Simulation summary

We ran r2SCAN on HSE06 geometries on substitutional copper on the hafnium site in monoclinic HfO2 (charge -2, spin 1/2, about C1 symmetry, nucleus: Cu with 4 O at 1.91 to 2.11 Å, part of the defect and with the most spin) and found that its net spin on the atom (in its Voronoi cell) is 0.672 electrons.

We ran HSE on a hafnium vacancy paired with an oxygen vacancy in HfO4Zr (Pc) (polar orthorhombic phase, Hf and Zr in alternate (001) planes, charge -3, spin 1/2, on the O site with 2 Hf and 1 Zr at a mean 2.11 Å, about C1 symmetry, nucleus: Zr with 6 O at 2.02 to 2.28 Å, with the most spin) and found that its net spin on the atom (in its Voronoi cell) is 0.397 electrons, its net s spin on the atom (in its PAW sphere) is 0.043 electrons, its net p spin on the atom (in its PAW sphere) is 0.005 electrons, its net d spin on the atom (in its PAW sphere) is 0.189 electrons and its net f spin on the atom (in its PAW sphere) is 0.001 electrons.

When a silicon-on-nitrogen antisite defect paired with a nitrogen vacancy in beta-N4Si3 (charge -3, spin 1/2, on the N site with 3 Si at a mean 1.74 Å and the N site with 3 Si at a mean 1.74 Å, about C1 symmetry, nucleus: Si with 3 N at 1.85 to 1.90 Å and 1 Si at 2.34 Å, with the most spin) is calculated with HSE, the net spin on the atom (in its Voronoi cell) is 0.220 electrons, the net s spin on the atom (in its PAW sphere) is 0.036 electrons, the net p spin on the atom (in its PAW sphere) is 0.044 electrons and the net d spin on the atom (in its PAW sphere) is 0.016 electrons.

When substitutional boron paired with a monovacancy in Si (charge -1, spin 1, about C3v symmetry, nucleus: Si with 4 Si at 2.36 to 2.37 Å, 2.37 Å from the atom with the most spin, mean of 6 alike) is calculated with PBEsol on HSE06 geometries, the net spin on the atom (in its Voronoi cell) is 0.047 electrons.

When an arsenic vacancy paired with the hydrogen interstitial in AsGa (charge -1, spin 1/2, about C1 symmetry, nucleus: Ga with 3 As at 2.48 to 2.50 Å and 1 H at 2.56 Å, with the most spin) is calculated with PBEsol on HSE06 geometries (remark: this charge is never the stable one), the net spin on the atom (in its Voronoi cell) is 0.281 electrons.

When substitutional gallium on the tin site in rutile O2Sn (P4_2/mnm) (charge 0, spin 1/2, about C2v symmetry, nucleus: Sn with 6 O at 2.02 to 2.19 Å, 2.19 Å from the atom with the most spin, mean of 2 alike) is calculated with HSE, the net spin on the atom (in its Voronoi cell) is -0.006 electrons, the net s spin on the atom (in its PAW sphere) is -0.003 electrons, the net p spin on the atom (in its PAW sphere) is -0.006 electrons, the net d spin on the atom (in its PAW sphere) is -0.003 electrons and the net f spin on the atom (in its PAW sphere) is 0.001 electrons.

When a vacancy of Si in 4H-SiC (P63mc) (4H polytype, charge -1, spin 3/2, on the hexagonal site of Si, about C3v symmetry, nucleus: Si with 4 C at 1.83 to 1.91 Å, 1.83 Å from the atom with the most spin, mean of 9 alike) is calculated with PBEsol on HSE06 geometries, the net spin on the atom (in its Voronoi cell) is 0.014 electrons.

When an indium vacancy in InP (charge 0, spin 1/2, about Cs symmetry, nucleus: P with 4 In at 2.55 to 2.59 Å, 2.59 Å from the atom with the most spin) is calculated with r2SCAN on HSE06 geometries (remark: a lower, rearranged state exists; the state is in doubt), the net spin on the atom (in its Voronoi cell) is 0.063 electrons.